First-principles data

ωB97M-V//ωB97X-D3(BJ) predicts that gaseous BClI (name: chloroiodoboron) has a B 2s component of the MO hosting the attached electron after geometry relaxation of the anion of 38 %, a B 2p component of the MO hosting the attached electron after geometry relaxation of the anion of 25 %, an I 5p component of the MO hosting the attached electron after geometry relaxation of the anion of 23 %, a Cl 3p component of the MO hosting the attached electron after geometry relaxation of the anion of 9 %, a share of the attached electron's orbital in the relaxed anion not accounted for by the isolated atoms' occupied shells of 6 % and a root-mean-square radius of the excess electron's orbital at the optimized anion geometry of 2.0 Å.

ωB97M-V//ωB97X-D3(BJ) predicts that gaseous BF(OH) (name: fluoro(hydroxo)boron) has a B 2s component of the MO hosting the attached electron after geometry relaxation of the anion of 45 %, a B 2p component of the MO hosting the attached electron after geometry relaxation of the anion of 26 %, an O 2p component of the MO hosting the attached electron after geometry relaxation of the anion of 7 %, a F 2p component of the MO hosting the attached electron after geometry relaxation of the anion of 5 %, a share of the attached electron's orbital in the relaxed anion not accounted for by the isolated atoms' occupied shells of 16 % and a root-mean-square radius of the excess electron's orbital at the optimized anion geometry of 1.8 Å.

ωB97M-V//ωB97X-D3(BJ) gives gaseous BBr2 (name: boron dibromide) a B 2s component of the MO hosting the attached electron after geometry relaxation of the anion of 41 %, a Br 4p component of the MO hosting the attached electron after geometry relaxation of the anion of 27 %, a B 2p component of the MO hosting the attached electron after geometry relaxation of the anion of 26 %, a share of the attached electron's orbital in the relaxed anion not accounted for by the isolated atoms' occupied shells of 6 % and a root-mean-square radius of the excess electron's orbital at the optimized anion geometry of 1.9 Å.